Calculated properties

| Formula | Case | Theory | Remark | Result |
|---|---|---|---|---|
| amorphous In-Zn-O with In:Zn = 1:1 | O atom (bonded to 4 In; 3.31 Å from the defect) at interstitial H (charge -1; as a hydroxyl; nearest metals Zn at 2.5 Å, Zn at 2.6 Å, Zn at 2.7 Å, In at 2.8 Å and Zn at 3.0 Å) | HSE06 on r2SCAN geometries | such values missed their lab check; a learned potential made the glass; it may ionize in a larger cell; metals trap two of the electrons, and in HSE06 such forms are almost never as stable as charge +1; includes a lasting rearrangement of the glass | NQCC C_Q for ¹⁷O 2.47 MHz |
| amorphous InGaZnO4 (cooled at 3 K/ps) | O atom (bonded to 2 In and 1 Ga; 1.77 Å from the defect) at interstitial H (charge +1; as a hydroxyl; nearest metals In at 2.3 Å, Zn at 2.4 Å, Zn at 2.4 Å, Ga at 2.7 Å and In at 2.8 Å) | r2SCAN | such values missed their lab check; a learned potential made the glass; includes a lasting rearrangement of the glass | NQCC C_Q for ¹⁷O -4.69 MHz; electric-field-gradient (EFG) asymmetry η 0.56 |
| amorphous In-Ga-Zn oxide (In:Ga:Zn = 2:1:1) | O atom (bonded to 2 In and 1 Zn; 2.55 Å from the defect) at an O vacancy (charge 0; the missing O was bonded to 3 In and 1 Zn; nearest metals Zn at 1.7 Å, In at 2.1 Å, In at 2.1 Å, In at 2.6 Å and In at 3.5 Å) | HSE06 on r2SCAN geometries | such values missed their lab check; a learned potential made the glass | NQCC C_Q for ¹⁷O 5.17 MHz |
| amorphous In-Ga-O with In:Ga = 1:5 | O atom (bonded to 1 In and 3 Ga; to 1 In and 2 Ga without the defect; 3.02 Å from the defect) at an O vacancy (charge 0; the missing O was bonded to 3 Ga; nearest metals Ga at 1.5 Å, Ga at 1.8 Å, Ga at 2.1 Å, Ga at 3.2 Å and Ga at 3.5 Å) | LAK on r2SCAN geometries | such values missed their lab check; a learned potential made the glass | NQCC C_Q for ¹⁷O -3.90 MHz |
| a-InGaZnO (In:Ga:Zn = 4:2:3) | O atom (bonded to 3 In and 1 Zn; 3.04 Å from the defect) at interstitial H (charge +1; as a hydroxyl; nearest metals Zn at 2.3 Å, In at 2.4 Å, Ga at 2.5 Å, Zn at 2.7 Å and In at 3.0 Å) | LAK on r2SCAN geometries | such values missed their lab check; a learned potential made the glass; includes a lasting rearrangement of the glass | NQCC C_Q for ¹⁷O 4.02 MHz |
| amorphous In-Ga-Zn oxide (In:Ga:Zn = 1:1:4) | O atom (bonded to 4 Zn; 3.43 Å from the defect) at interstitial H (charge +1; as a hydroxyl; nearest metals Zn at 2.3 Å, Zn at 2.4 Å, Zn at 2.4 Å, In at 2.5 Å and Zn at 2.6 Å) | r2SCAN | such values missed their lab check; a learned potential made the glass; includes a lasting rearrangement of the glass | NQCC C_Q for ¹⁷O 2.14 MHz; electric-field-gradient (EFG) asymmetry η 0.66 |
| a-InGaZnO (In:Ga:Zn = 2:2:1) | O atom (bonded to 1 In and 2 Ga at 1.84 to 2.22 Å), defect-free, quenched sample 8 | LAK on r2SCAN geometries | such values missed their lab check; a learned potential made the glass | NQCC C_Q for ¹⁷O 4.98 MHz |
| a-InGaZnO (In:Ga:Zn = 3:1:2) | O atom (bonded to 2 Ga and 1 Zn at 1.81 to 1.91 Å), defect-free, quenched sample 4 | LAK on r2SCAN geometries | such values missed their lab check; a learned potential made the glass | NQCC C_Q for ¹⁷O 2.13 MHz |
| a-InGaZnO (In:Ga:Zn = 2:3:1) | O atom (bonded to 1 In and 2 Ga; 2.86 Å from the defect) at an O vacancy holding two H (charge +2; as one H on metal and a hydroxyl; the missing O was bonded to 2 In, 1 Ga and 1 Zn; nearest metals Ga at 1.8 Å, In at 2.2 Å, Zn at 2.5 Å, In at 2.5 Å and In at 3.6 Å) | r2SCAN | such values missed their lab check; a learned potential made the glass | NQCC C_Q for ¹⁷O 4.48 MHz; electric-field-gradient (EFG) asymmetry η 0.54 |
| a-InGaZnO (In:Ga:Zn = 3:2:1) | O atom (bonded to 3 Ga at 1.88 to 1.93 Å), defect-free, quenched sample 1 | r2SCAN with semicore states | such values missed their lab check; a learned potential made the glass | NQCC C_Q for ¹⁷O 5.42 MHz |
| a-InGaZnO (In:Ga:Zn = 5:1:3) | O atom (bonded to 1 In, 1 Ga and 2 Zn; 2.81 Å from the defect) at interstitial H (charge -1; as a hydroxyl; nearest metals Ga at 2.4 Å, Ga at 2.6 Å, Zn at 2.6 Å, In at 2.7 Å and In at 2.8 Å) | HSE06 on r2SCAN geometries | such values missed their lab check; a learned potential made the glass; it may ionize in a larger cell; metals trap two of the electrons, and in HSE06 such forms are almost never as stable as charge +1; includes a lasting rearrangement of the glass | NQCC C_Q for ¹⁷O 3.57 MHz |
| amorphous In-Zn-O with In:Zn = 1:3 | O atom (bonded to 2 In and 2 Zn at 2.01 to 2.29 Å), defect-free, quenched sample 4 | LAK on r2SCAN geometries | such values missed their lab check; a learned potential made the glass | NQCC C_Q for ¹⁷O 3.12 MHz |
| amorphous Ga-Zn oxide (Ga:Zn = 5:1) | O atom (bonded to 2 Ga and 1 Zn; 3.90 Å from the defect) at interstitial H (charge -1; as H on metal; nearest metals Ga at 1.5 Å, Ga at 2.0 Å, Ga at 3.2 Å, Zn at 3.3 Å and Ga at 3.6 Å) | r2SCAN | such values missed their lab check; a learned potential made the glass; usually not the lowest form at this charge; includes a lasting rearrangement of the glass | NQCC C_Q for ¹⁷O 4.48 MHz; electric-field-gradient (EFG) asymmetry η 0.69 |
| a-InGaZnO (In:Ga:Zn = 10:1:1) | O atom (bonded to 2 In and 1 Ga; 2.89 Å from the defect) at an O vacancy holding two H (charge +2; as one H on metal and a hydroxyl; the missing O was bonded to 3 In; nearest metals In at 1.8 Å, In at 2.3 Å, In at 2.3 Å, In at 3.2 Å and In at 3.6 Å) | LAK on r2SCAN geometries | such values missed their lab check; a learned potential made the glass | NQCC C_Q for ¹⁷O 4.53 MHz |
| amorphous In-Zn oxide (In:Zn = 1:2) | O atom (bonded to 2 In and 1 Zn; 3.07 Å from the defect) at an O vacancy (charge 0; the missing O was bonded to 3 In and 1 Zn; nearest metals In at 1.2 Å, Zn at 2.1 Å, In at 2.3 Å, In at 3.1 Å and In at 3.2 Å) | LAK on r2SCAN geometries | such values missed their lab check; a learned potential made the glass; the structure isn't a minimum in HSE06 | NQCC C_Q for ¹⁷O -3.26 MHz |
| a-InGaZnO (In:Ga:Zn = 4:1:1) | O atom (bonded to 3 In and 1 Zn; 3.39 Å from the defect) at interstitial H (charge +1; as a hydroxyl; nearest metals In at 2.4 Å, In at 2.8 Å, In at 2.8 Å, In at 2.9 Å and Ga at 3.0 Å) | LAK on r2SCAN geometries | such values missed their lab check; a learned potential made the glass | NQCC C_Q for ¹⁷O -2.23 MHz |
| amorphous In-Ga oxide (In:Ga = 1:2) | O atom (bonded to 2 In and 1 Ga; 2.71 Å from the defect) at interstitial H (charge -1; as H on metal; nearest metals In at 1.8 Å, In at 2.0 Å, Ga at 2.8 Å, In at 3.0 Å and In at 3.6 Å) | r2SCAN | such values missed their lab check; a learned potential made the glass; usually not the lowest form at this charge; includes a lasting rearrangement of the glass | NQCC C_Q for ¹⁷O 4.13 MHz; electric-field-gradient (EFG) asymmetry η 0.38 |
| amorphous In-Ga-Zn oxide (In:Ga:Zn = 1:1:2) | O atom (bonded to 2 In, 1 Ga and 1 Zn; 3.65 Å from the defect) at interstitial H (charge -1; as a hydroxyl; nearest metals Ga at 2.5 Å, Zn at 2.8 Å, In at 2.9 Å, Ga at 3.0 Å and Zn at 3.3 Å) | r2SCAN | such values missed their lab check; a learned potential made the glass; metals trap two of the electrons, and in HSE06 such forms are almost never as stable as charge +1; includes a lasting rearrangement of the glass | NQCC C_Q for ¹⁷O 1.55 MHz; electric-field-gradient (EFG) asymmetry η 0.88 |
| a-InGaZnO (In:Ga:Zn = 3:1:1) | O atom (bonded to 3 In and 1 Zn at 1.97 to 2.30 Å), defect-free, quenched sample 3 | r2SCAN | such values missed their lab check; a learned potential made the glass | NQCC C_Q for ¹⁷O 2.48 MHz; electric-field-gradient (EFG) asymmetry η 0.74 |
| amorphous In-Ga oxide (In:Ga = 3:1) | O atom (bonded to 4 In; 2.35 Å from the defect) at interstitial H (charge -1; as H on metal; nearest metals In at 1.8 Å, In at 2.0 Å, Ga at 2.8 Å, In at 3.0 Å and Ga at 3.1 Å) | LAK on r2SCAN geometries | such values missed their lab check; a learned potential made the glass; usually not the lowest form at this charge; the sign means little, as η is near 1 | NQCC C_Q for ¹⁷O 2.95 MHz |
| a-InGaZnO (In:Ga:Zn = 1:3:6) | O atom (bonded to 3 Zn; 3.62 Å from the defect) at interstitial H (charge -1; as a hydroxyl; nearest metals Ga at 2.3 Å, Zn at 2.4 Å, Zn at 2.7 Å, Zn at 2.8 Å and In at 3.0 Å) | r2SCAN | such values missed their lab check; a learned potential made the glass; metals trap two of the electrons, and in HSE06 such forms are almost never as stable as charge +1 | NQCC C_Q for ¹⁷O 4.12 MHz; electric-field-gradient (EFG) asymmetry η 0.20 |
| amorphous Ga2O3 (a-Ga2O3) | O atom (bonded to 3 Ga; 2.24 Å from the defect) at an O vacancy (charge +2; the missing O was bonded to 4 Ga; nearest metals Ga at 2.1 Å, Ga at 2.2 Å, Ga at 2.3 Å, Ga at 2.4 Å and Ga at 3.3 Å) | LAK on r2SCAN geometries | such values missed their lab check; a learned potential made the glass; the sign means little, as η is near 1 | NQCC C_Q for ¹⁷O 4.95 MHz |
| a-InGaZnO (In:Ga:Zn = 1:2:1) | O atom (bonded to 1 In and 2 Ga at 1.83 to 2.08 Å), defect-free, quenched sample 4 | r2SCAN | such values missed their lab check; a learned potential made the glass | NQCC C_Q for ¹⁷O 5.89 MHz; electric-field-gradient (EFG) asymmetry η 0.26 |
| a-InGaZnO (In:Ga:Zn = 2:1:2) | O atom (bonded to 2 In, 1 Ga and 1 Zn; to 2 In and 1 Ga without the defect; 3.84 Å from the defect) at interstitial H (charge -1; as a hydroxyl; nearest metals Ga at 2.3 Å, In at 2.4 Å, Zn at 2.7 Å, In at 2.7 Å and Zn at 2.8 Å) | r2SCAN | such values missed their lab check; a learned potential made the glass; it may ionize in a larger cell; metals trap two of the electrons, and in HSE06 such forms are almost never as stable as charge +1; the sign means little, as η is near 1 | NQCC C_Q for ¹⁷O -1.95 MHz; electric-field-gradient (EFG) asymmetry η 0.90 |